trigonal AuBPd₃Y [P3̄1m], neutral boron interstitial, supercell size: 36 atoms
functional: PBEsol
density of states within about 0.4 eV of the Fermi energy: 0.386 states/eV per atom

tetragonal CuIn [I4/m]
functional: r2SCAN+SOC
remark: doubtful: it includes the strain energy of another functional's geometry
E_f: 0.1 eV atom⁻¹

SrHOBr [P63mc]
functional: r²SCAN
calculated minimum vertical band gap: 5.120 eV

AlPt₂Ti, film with its surfaces parallel to the (110) planes, ≈8 Å thick, Al → Sn substitution at the outermost Al sites
functional: HSE12s
density of states within about 0.2 eV of the Fermi energy: 0.485 states/eV per atom

trigonal NbTa₂ [P3̄m1], (101̄0) surface, film thickness 4.0 Å
functional: WC
remark: doubtful: it includes the strain energy of another functional's geometry
surface energy σ: 2.9 J/m²

tetragonal InN₃ScY [P4/nmm], (100) surface, film thickness 8.3 Å
functional: r²SCAN
surface energy σ: 2.3 J/m²

tetragonal GePb₄Te₅ [I4]
functional: vdW-DF2
remark: doubtful: it includes the strain energy of another functional's geometry
E_f: -0.3 eV atom⁻¹

BaAgP [P63/mmc], (11-20) surface, 4.4 Å film
functional: HSE06
E_vac − E_CBM: 2.1 eV

monoclinic HgMgSe₂ [Cm]
functional: PBEsol
bulk modulus: 49 GPa

monoclinic INaO₆Pb₂ [P2₁/c], nitrogen-on-oxygen substitution (site 3 of 3), 1-in-24 replacement
functional: r2SCAN+rVV10
remark: doubtful: it includes the strain energy of another functional's geometry
ΔE_sub: 4.8 eV

orthorhombic Mg₅Sb [Cmmm], lithium-on-magnesium substitution (site 2 of 3), 1-in-30 replacement
functional: r²SCAN
a: 4.404 Å
lattice parameter b: 14.00 Å
lattice parameter c: 4.374 Å
mean dopant–neighbour distance over the 12 closest atoms: 3.146 Å
atomic volume change ΔΩ/Ω0: -0.410 %

tetragonal CuPd₁₂Sn₃ [P4/mmm], gallium-on-tin substitution (site 1 of 2), 1-in-6 replacement
functional: PBEsol
density of states within about 0.4 eV of the Fermi energy: 0.754 states/eV per atom